Simulation summary

monoclinic HfO2 (P21/c), interstitial Cu, net spin 0 μB at charge +1 and 1 μB at charge 0; HISS (remark: one charge is never the lowest (negative U); the host also self-traps holes; such values missed their lab check); spectral width of the emission at T = 0 K (h⁺ capture, initial q = 0): 0.56 eV